Calculated properties

crystal; theory; remark; log10 of the forward rate coefficient in s⁻¹ at 200 °C; log10 of the forward rate coefficient in s⁻¹ at 300 °C; log10 of the forward rate coefficient in s⁻¹ at 400 °C; log10 of the reverse rate constant in s⁻¹ at 300 °C, per site at unit coverages
CH3C(O)NC* → CH2C(O)NC* + H* on Ru(10-15); harmonic transition-state theory on rev-vdW-DF2; this method missed its lab check on barriers; 9.2; 9.7; 10.1; 7.2